An inhibitor layer of (3-aminopropyl)triethoxysilane (bound by APTES + H* → SiC7H18NO2* + C2H6O) on amorphous Al2O3 with 7.2 OH per nm² (1.11 nm² cell) was studied in ωB97M-V//r²SCAN+rVV10 (remark: r2SCAN+rVV10 missed its lab check on layers' densities and losses; one more molecule would fit; one patch of a glass that a learned potential made; the slab has a lower form), where its saturation coverage (until sites run out or further molecules gain over 0.9 eV less than the first) equals 1.8 molecules per nm².
Within r²SCAN+rVV10, the reaction Al(iBu)3 → C12H26Al* + H* (by C-H scission; Al(iBu)3 = triisobutylaluminium) at a full inhibitor layer of butanethiol (bound by BuSH → C4H9S* + ½ H2; 6.1 per nm²), less one molecule per cell, on clean W(110) (1.48 nm² cell) (remark: not checked against measurements; an unconfirmed saddle; the reference layer relaxed to a lower form) is found to have a transition-state energy (relative to the separated reactants) of 0.52 eV, an activation barrier (from the adsorbed state) of 1.24 eV and a shift of the transition-state energy by the inhibitor (inhibited less uninhibited surface, each at its best site) of 3.21 eV.
Within HSE06-D3(BJ)//r²SCAN+rVV10, the reaction Cl* + MoOCl4 → MoOCl5* (bound by one of its O in the place of that Cl) on Cl-terminated α-cristobalite SiO2(101) (4.9 Cl/nm²) (1.63 nm² cell) (remark: r2SCAN+rVV10 missed its lab check on barriers) is found to have an activation barrier (from the adsorbed state) of 1.51 eV and a transition-state energy (relative to the separated reactants) of 0.91 eV.
Within transition-state theory on optB88-vdW//r²SCAN+rVV10, the reaction MoF6 → MoF5* + F* at a full inhibitor layer of acetic acid (bound by AcOH → C2H3O* + O* + ½ H2; 3.9 per nm²) on bare Mo(110) (1.54 nm² cell, gas at 10 Pa) (remark: not checked against measurements; from a constrained structure, not a true saddle; the adsorbed precursor is ionized, so this holds only at about one per cell; with estimated vibrations) is found to have a log10 of the rate constant of the reaction from the adsorbed state in s⁻¹ (400 °C) of 10.6.
Within r²SCAN+rVV10, the reaction F* + HfCl4 → Cl* + HfFCl3 at a full inhibitor layer of aniline (bound by aniline → aniline*; 3.3 per nm²), less one molecule per cell, on amorphous HfO2 with 6.7 F per nm² (1.19 nm² cell) (remark: one patch of a glass that a learned potential made; the slab has a lower form) is found to have a Bader charge of the reacting F atom at the transition state of -0.80 e and a Bader charge of the reacting Cl atom at the transition state of -0.68 e.
The reaction Mo(NtBu)2(NMe2)2 → Mo(NtBu)2(NMe2)* + NMe2* (Mo(NtBu)2(NMe2)2 = bis(tert-butylimido)bis(dimethylamido)molybdenum) on w-CoO(0001) with a bridging OH density of 5.7 × 10¹⁴ cm⁻² (Co native oxide model) (1.40 nm² cell, gas at 10 Pa) was studied in transition-state theory on r²SCAN+rVV10 (remark: this method missed its lab check on sticking probabilities; a lower path may exist; with estimated vibrations), where its log10 of the prefactor of the reaction from the adsorbed state in s⁻¹ (250 °C) equals 12.9 and its log10 of the rate constant of the reaction from the adsorbed state in s⁻¹ (250 °C) equals 2.6.
Within transition-state theory on optB88-vdW//r²SCAN+rVV10, the reaction RuO4 → RuO3* + O* at a full inhibitor layer of 1-octanethiol (bound by OctSH → C8H17S* + ½ H2; 5.7 per nm²), less one molecule per cell, on clean Ru(0001) (1.57 nm² cell, gas at 10 Pa) (remark: not checked against measurements; from a constrained structure, not a true saddle; its electronic state is in doubt; the product can fall back, so it assumes a further step that takes 1 s; the reference layer relaxed to a lower form; with estimated vibrations) is found to have a log10 of the net rate per site in s⁻¹, ignoring competing reactions (150 °C) of 2.4, a log10 of the net rate per site in s⁻¹, ignoring competing reactions (250 °C) of 2.0 and a log10 of the net rate per site in s⁻¹, ignoring competing reactions (350 °C) of 1.8.
H2 adsorbed on hydroxylated m-ZrO2(-111) at a bridging OH density of 4.5 per nm², functionalised by O-H* + MoO2Br2 → O-MoO2Br* + HBr (1.33 nm² cell, gas at 10 Pa) was studied in transition-state theory on r²SCAN+rVV10 (remark: not checked against measurements), where its log10 of the equilibrium fractional coverage by the intact molecule, ignoring reactions (250 °C) equals -7.8.